r2SCAN meta-GGA predicts that a hydroxyl's H at interstitial H (charge +1) in amorphous oxide with a metal composition of In:Ga:Zn = 4:1:1 (remark: such values missed their lab check, which had only other elements; a learned potential made the glass; some sites aren't minima in HSE06; some sites include a lasting rearrangement of the glass) has a size of the quadrupole coupling C_Q of ²H (mean over 30 sites) of 0.232 MHz, a size of the quadrupole coupling C_Q of ²H (lowest of 30 sites) of 0.138 MHz, a size of the quadrupole coupling C_Q of ²H (highest of 30 sites) of 0.309 MHz, a scatter (1σ) of the size of the quadrupole coupling C_Q of ²H (over 30 sites) of 0.047 MHz, a size of the quadrupole coupling C_Q of ²H (mean over the 4 sites where its O is bonded to 2 In) of 0.228 MHz and a size of the quadrupole coupling C_Q of ²H (mean over the 4 sites where its O is bonded to 2 In and 1 Ga) of 0.235 MHz.
HSE06 on r2SCAN geometries gives a hydroxyl's H at interstitial H (charge -1; with two electrons trapped on metals) in amorphous indium zinc oxide with an atomic In:Zn ratio of 1:3 (remark: such values missed their lab check, which had only other elements; a learned potential made the glass; most sites may ionize in a larger cell; most sites include a lasting rearrangement of the glass; most sites are probably less stable than at charge +1) a size of the quadrupole coupling C_Q of ²H (mean over 29 sites) of 0.232 MHz, a size of the quadrupole coupling C_Q of ²H (lowest of 29 sites) of 0.091 MHz, a size of the quadrupole coupling C_Q of ²H (highest of 29 sites) of 0.303 MHz, a scatter (1σ) of the size of the quadrupole coupling C_Q of ²H (over 29 sites) of 0.054 MHz, a size of the quadrupole coupling C_Q of ²H (mean over the 3 sites where its O is bonded to 2 In and 1 Zn) of 0.206 MHz and a size of the quadrupole coupling C_Q of ²H (mean over the 14 sites where its O is bonded to 1 In and 2 Zn) of 0.225 MHz.
r2SCAN meta-GGA predicts that an H on metal at an O vacancy holding one H (charge -1; with two electrons trapped on metals) in amorphous gallium zinc oxide with an atomic Ga:Zn ratio of 2:1 (remark: such values missed their lab check, which had only other elements; a learned potential made the glass; some sites may ionize in a larger cell; some sites include a lasting rearrangement of the glass) has a size of the quadrupole coupling C_Q of ²H (mean over the 11 sites where it's bonded to 1 Ga and 1 Zn) of 0.074 MHz.
HSE06 on r2SCAN geometries gives an H on metal at an O vacancy holding two H (charge +2) in amorphous indium gallium oxide with an atomic In:Ga ratio of 1:2 (remark: such values missed their lab check, which had only other elements; a learned potential made the glass; some sites aren't minima in HSE06; some sites include a lasting rearrangement of the glass) a size of the quadrupole coupling C_Q of ²H (mean over 8 sites) of 0.069 MHz, a size of the quadrupole coupling C_Q of ²H (lowest of 8 sites) of 0.040 MHz, a size of the quadrupole coupling C_Q of ²H (highest of 8 sites) of 0.094 MHz, a scatter (1σ) of the size of the quadrupole coupling C_Q of ²H (over 8 sites) of 0.017 MHz, a size of the quadrupole coupling C_Q of ²H (mean over the 3 sites where it's bonded to 1 Ga) of 0.077 MHz and a size of the quadrupole coupling C_Q of ²H (mean over the 3 sites where it's bonded to 2 Ga) of 0.066 MHz.